Simulation summary

- CaSnTeO6 in P312, +1% uniaxial strain along [1-100]: PBEsol harmonic mean of the directional hole effective masses 3.416 m0, E_strained − E_unstrained 0.651 meV/atom, axial stress under uniaxial loading (tensile positive) 1.686 GPa
- Pt2HfSe6 in No. 12: r2SCAN+D3(BJ) harmonic mean of the directional hole effective masses 0.648 m0, median energy of optical transitions 2.957 eV
- pseudobrookite-type Ti2MgO5: PBEsol harmonic mean of the directional hole effective masses 1.044 m0
- Al7NP6 in No. 160, using the Ga7NP6 cell parameters: r2SCAN harmonic mean of the directional hole effective masses 0.443 m0
- MgLiSeH in No. 166: r2SCAN harmonic mean of the directional hole effective masses 0.772 m0
- AgRuF6 in No. 148: HSE06 (remark: doubtful) harmonic mean of the directional hole effective masses 2.074 m0
- POCl3 in No. 31: PBEsol+D3(BJ) (remark: doubtful) harmonic mean of the directional hole effective masses 2.774 m0
- BP in No. 194, (0001) biaxial strain, ε = -1.5%: HLE17 harmonic mean of the directional hole effective masses 0.487 m0
- C10H4N2S2 in No. 2, at 4 GPa: rVV10 harmonic mean of the directional hole effective masses 1.195 m0
- PtSrF6 in No. 225, (001) biaxial strain, ε = +3%: r2SCAN (remark: doubtful) harmonic mean of the directional hole effective masses 7.154 m0
- CsOsF6 in R-3m: PBEsol (remark: doubtful) harmonic mean of the directional hole effective masses 8.928 m0
- Pb2Zn2S3Te in Amm2, on the lattice of Pb2Cd2S3Te: AM05 harmonic mean of the directional hole effective masses 0.748 m0
- ScTaN2O in P4mm: WC (remark: doubtful) harmonic mean of the directional hole effective masses 0.579 m0
- HBr phase III in No. 36, (001) biaxial strain, ε = +1.2%: r2SCAN+D3(BJ) harmonic mean of the directional hole effective masses 1.273 m0, E_strained − E_unstrained 0.091 meV/atom, direction-averaged in-plane stress σip (positive for tension) 0.119 GPa
- β-TeO2, +1.6% [001] uniaxial strain, lateral dimensions fixed: rev-vdW-DF2 (remark: doubtful) harmonic mean of the directional hole effective masses 0.906 m0
- AlLiSe2 in No. 122: PBEsol harmonic mean of the directional hole effective masses 0.536 m0
- C7H5Br2NO2 in No. 2: optB88-vdW harmonic mean of the directional hole effective masses 2.901 m0
- LiScPb2O6 in R3: TASK (remark: doubtful) harmonic mean of the directional hole effective masses 2.960 m0
- C12H14N4O6Zn in No. 2: r2SCAN+D3(BJ) (remark: doubtful) harmonic mean of the directional hole effective masses 2.805 m0
- AlIn2P2As in No. 156, (0001) biaxial strain, ε = -1.6%: PBEsol harmonic mean of the directional hole effective masses 0.153 m0, E_strained − E_unstrained 5.763 meV/atom, direction-averaged in-plane stress σip (positive for tension) -2.377 GPa
- SnCs2Cl2At2 in No. 139, at 0.5 GPa: SCAN harmonic mean of the directional hole effective masses 0.324 m0
- C8H9NOTe in No. 2, at 1.5 GPa: r2SCAN+D3(BJ) (remark: doubtful) harmonic mean of the directional hole effective masses 2.762 m0
- Hf2SnS5Se in P3m1, +3% biaxial strain in the (0001) plane, other dimensions held: r2SCAN+D3(BJ) harmonic mean of the directional hole effective masses 0.363 m0, E_strained − E_unstrained 20.69 meV/atom, direction-averaged in-plane stress σip (positive for tension) 4.631 GPa
- C9H4BrN3S2 in P21/c: LDA harmonic mean of the directional hole effective masses 4.553 m0
- In2Al3AsP4 in R3m, +1.6% biaxial strain in the (0001) plane, other dimensions held: PBEsol harmonic mean of the directional hole effective masses 0.241 m0, E_strained − E_unstrained 6.363 meV/atom, direction-averaged in-plane stress σip (positive for tension) 2.701 GPa
- C18H12P4 in No. 2, at 3 GPa: rev-vdW-DF2 harmonic mean of the directional hole effective masses 0.562 m0
- PbCd2SeTe2 in P3m1, at 0.5 GPa: LDA harmonic mean of the directional hole effective masses 0.272 m0
- Sn2CdO3 in Pmn21, on the lattice of Sn2MgO3: rev-vdW-DF2 harmonic mean of the directional hole effective masses 0.434 m0
- Sb4N6Se in No. 58: PBEsol (remark: doubtful: it relaxed to a cell whose proportions differ from the given one's by over 8%) harmonic mean of the directional hole effective masses 1.689 m0, Voigt–Reuss–Hill shear modulus 10.86 GPa, Hill-averaged Young's modulus 28.22 GPa, Poisson's ratio νH in the Hill approximation 0.299, longitudinal sound speed in the polycrystalline material 2.821 km s⁻¹
- Cu3P in No. 221: r2SCAN harmonic mean of the directional hole effective masses 0.746 m0
- AlCdPS in No. 160: r2SCAN harmonic mean of the directional hole effective masses 0.375 m0, Voigt–Reuss–Hill shear modulus 33.05 GPa, Hill-averaged Young's modulus 86.51 GPa, C11 123.1 GPa, C12 49.29 GPa
- TaAuBr6 in No. 148, at 4 GPa: HSE06 (remark: doubtful) harmonic mean of the directional hole effective masses 0.575 m0